Simulation summary

With LAK on r2SCAN geometries, we obtain for bulk GaP (F-43m) in which Sn substitutes for 6.25% of the Ga (N_Sn = 1.5×10²¹ cm⁻³) (non-SOC calculation, ordered array of neutral impurities, host at its undoped r2SCAN lattice constants) (remark: the same calculation in HSE06 missed its lab check; the sampled k-points may miss some valleys) a m*<sub>opt</sub> (undoped host + jellium, same electron concentration) of 0.431 m_e and an unscreened plasma frequency of the undoped host with the same number of electrons in a jellium background of 2.22 eV.
With TASK on r2SCAN geometries, we obtain for beryllium-doped SiGe (F-43m) with a dopant concentration of 7.3×10²⁰ atoms/cm³ (3.12% of the germanium replaced) (ordered alloy supercell, periodic charge-neutral doping, pristine r2SCAN lattice constants, SOC not included) (remark: the same calculation in HSE06 missed its lab check) a plasma effective mass of holes (undoped host, rigid bands, same carrier density) of 0.321 m_e and a bare plasma frequency ω<sub>p</sub> of the pristine host under rigid-band p-type doping to the same carrier density of 2.51 eV.